Computed values

Compound, Space group, System, Theory, Remark, Energy relative to the Pm-3m phase [meV atom⁻¹]
Sn, No. 69, -, r²SCAN, doubtful: it includes the strain energy of another functional's geometry, 100.2
orthorhombic YAlO3, -, -, PBE, doubtful: it includes the strain energy of another functional's geometry, -149.8
PbZrO3, No. 99, -, PBE, doubtful: it includes the strain energy of another functional's geometry, -35.85
cubic PbHfO3, -, optimization started from an orthorhombic Pmmm cell, PW91, doubtful: it includes the strain energy of another functional's geometry, -0.02
tetragonal PbTiO3, -, -, PBE+U, doubtful: it includes the strain energy of another functional's geometry, -21.33